Compound; System; Method; Remark; Result
amorphous InGaZnO4 of low density (5.53 g/cm³); "O atom (neighbours Ga at 1.90 Å (which has 5 O), Zn at 2.03 Å (5 O), In at 2.11 Å (3 O), Ga at 2.30 Å (5 O); 4.08 Å from the defect) at an O vacancy holding one H (charge 0; as H on metal; the missing O was bonded to 2 In, 1 Ga and 1 Zn; nearest metals Zn at 1.6 Å, In at 2.1 Å, In at 2.7 Å, Ga at 3.2 Å and Zn at 3.5 Å)"; LAK on r2SCAN geometries; "not checked against measurements; a learned potential made the glass; this form is never the stable one in HSE06"; "A_iso(¹⁷O) -28.1 MHz; ¹⁷O hyperfine principal value (smallest in magnitude) -16.9 MHz; principal ¹⁷O HFCC (middle in magnitude) -17.1 MHz; largest-magnitude ¹⁷O A-tensor principal component -50.3 MHz"
α-cristobalite SiO2(101) with 4.9 single silanols per nm²; band of the O-H stretch of weakly hydrogen-bonded OH bonded to Si (one mode per cell) at the reacting site after the step O-HfCl3* + H2S → O-HfCl2(SH)* + HCl (earlier: HfCl4 binds at O-H and loses Cl as HCl), 1.6 nm² cell; r2SCAN+rVV10; the product may have lower forms; "mean internuclear distance r of the bonds taking part in the stretch 0.980 Å; Cartesian interatomic force constant along the bond 40.0 eV/Å²; H···S hydrogen bond distance 2.23 Å"
Ru(0001), with a quarter layer of O in hcp hollows (2×2); "surface Ru atom (bonded to 9 Ru, and to Cl and Ti of the adsorbate; 1.2 Å below the adsorbate-free surface's top heavy atom) beside intact adsorbed TiCl4, coverage 0.99 per nm²"; r2SCAN on r2SCAN+rVV10 geometries; "partly dissociated, with a bond stretched by over 18%; at best metastable, as a reacted form is lower; a bond of the surface opens"; "net Bader charge of the ruthenium atom in the ground state -0.01 e; Bader charge on core-ionised Ru, counting the hole's positive charge -0.28 e"
diamond cubic silicon; hydrogen–platinum complex (H_i–Pt_Si), overall spin moment 1 μB when the defect charge is 0, 0 μB when it is -1; HSE06; "the spin is unsure; other motions may carry the capture; the carrier changes its orbital on the way; such barriers missed their lab check, and real ones can be far lower"; Marcus electron-capture barrier, q = 0 0.17 eV
bare Mo(110) substrate; ordered monolayer of the phosphonic acid C8H19O3P (R-PO(OH)2 → RPO3H* + ½ H2, R = octyl), 1-molecule cell, 4.77 molecules/nm²; rev-vdW-DF2; -; "gauche defect count of the molecular tails 0 per cell; mean number of adsorbate–substrate bonds 3 per molecule; mean bonding distance between oxygen in the molecule and molybdenum in the surface 2.27 Å"
amorphous HfO2 surface with an F coverage of 6.7 nm⁻²; etch step *HfF4 + *O + HF(g) + HF(g) → *HfF4-F + *O-H + HF(g) (HF splitting its H-F bond over HfF4 and O, with a second HF as the proton's relay), bonded neighbors of one Hf in the initial state: O (1.96, 2.03, 2.03 Å), F (2.16, 2.18, 2.25, 2.43 Å), lateral cell area 1.19 nm²; r2SCAN+rVV10; "not checked against measurements; a barrierless path may exist; a higher saddle may lie on the way; one patch of a glass that a learned potential made; one site of one small amorphous model; other bonds change too; the saddle covers only a later part of the step; the saddle may be that of another motion; the surface is metastable, as it has a lower form"; effective barrier including desorption, defined as the largest rise from any state to a later state 1.07 eV
alpha-alumina; chlorine substituting for oxygen (Cl_O), charge +1, atom: O with 4 Al at 1.77 to 2.05 Å, 3.9 Å from the defect; PBEsol ΔSCF on r2SCAN geometries; such values missed their lab check; O 1s XPS chemical shift relative to the defect-free host 0.69 eV
anatase TiO2 co-doped with 1 Al and 1 Sb on Ti sites per 16 formula units; stress-free, lowest-energy arrangement identified; HSE06 on r2SCAN+rVV10 geometries; "the same calculation in r2SCAN+rVV10 missed its lab check; these methods wrongly put other TiO2 phases below rutile"; total energy with respect to the rutile phase -50.9 meV per formula unit